DFT results

| formula | symmetry | system | functional | formation enthalpy [eV per atom] | observed |
|---|---|---|---|---|---|
| La2GaO2Cl | P4/nmm, tetragonal | - | r2SCAN+rVV10 | -2.88 | - |
| Er11Ni8Bi11 | C2 | - | r2SCAN+rVV10 | -0.82 | - |
| MnBe2P2 | Pnnm, orthorhombic | - | r2SCAN meta-GGA | -0.42 | - |
| CmHf16V(CN2)9N18 | P3, trigonal | - | r2SCAN meta-GGA | -1.25 | - |
| Ti4Ge3N8 | R-3m, rhombohedral | - | r2SCAN meta-GGA | -0.95 | - |
| wurtzite InAs | P63mc, hexagonal | - | r2SCAN+rVV10 | -0.35 | InAs (F-43m): formation enthalpy -58.601 kJ/mol (298 K) |
| CoAlSi | F-43m, cubic | - | r2SCAN meta-GGA | -0.33 | - |
| CoGe | P-62m, hexagonal | no spin | r2SCAN meta-GGA | -0.07 | - |
| Cs3Bi2Ta3O12 | C2/m, monoclinic | - | r2SCAN+rVV10 | -2.45 | - |
| TaW3 | Pm-3n, cubic | - | r2SCAN meta-GGA | 0.12 | - |
| Cd3BeO4 | Pmn21 | - | HSE06 hybrid DFT | -1.42 | - |
| Ag14Sb12O37 | P1, triclinic | - | r2SCAN meta-GGA | -1.07 | - |